[r²SCAN] trigonal GaAlAsSb (P3m1, no. 156) (remark: without LO-TO splitting): maximum zone-center phonon frequency (no LO-TO splitting) = 324 cm^-1
[HSE06] tetragonal Ga2PN (P4/mmm, no. 123), +2.4% biaxial strain in the (001) plane, other dimensions held: calculated energy band gap = 0.00 eV
[r²SCAN] tetragonal ZrPd2Si2 (I4/mmm, no. 139) (remark: doubtful: it includes the strain energy of another functional's geometry): formation energy = -0.82 eV per atom
[OFR2] Zr2S2SeTe (P3m1), +1.5% biaxial strain in the (0001) plane: density of states N(E) averaged over approximately EF ± 0.2 eV = 0.246 states/eV per atom
[HSE06] orthorhombic Gd2Ni2Si5Ge (Amm2, no. 38): formation energy = -0.60 eV per atom
[HSE06] orthorhombic GaO (Immm, no. 71), at 8 GPa: calculated energy band gap = 3.61 eV
[GGA-PBEsol] rhombohedral Zn2Sn2S3Se (R3m, no. 160): mass per unit volume = 4.914 g/cm3, average distance from each atom to its closest neighbor = 2.487 Å, lattice constant a = 3.832 Å, cell parameter along the c axis = 43.32 Å, ⟨dNN⟩ (Zn site, 6-fold coordination) = 2.819 Å
[GGA-PBEsol] HfIr2Ga (I4/mmm): lowest zone-centre optic mode frequency (negative when imaginary) = 125.0 cm^-1, 300 K lattice-scattering resistivity in the basal plane = 38.52 μΩ cm, phonon-limited resistivity along the c axis at 300 K = 3.692 μΩ cm, electron-phonon coupling parameter = 0.221, electron mean free path at 300 K = 16.59 nm
[MACE-MPA-0 (machine-learned potential)] orthorhombic K2GeClBr3 (Immm, no. 71) (remark: without LO-TO splitting): maximum zone-center phonon frequency (no LO-TO splitting) = 127 cm^-1
[HSE06] rhombohedral Nb2WB6 (R-3m, no. 166): polycrystalline transverse sound velocity = 4.621 km s⁻¹, Debye temperature from elastic constants = 734.9 K
[GGA-PBEsol] orthorhombic Mg6La4CuAg (Fmm2, no. 42): density of states N(E) averaged over approximately EF ± 0.4 eV = 0.840 states/eV per atom
[rVV10] trigonal WVS3Te (P3m1, no. 156): formation energy = -0.67 eV per atom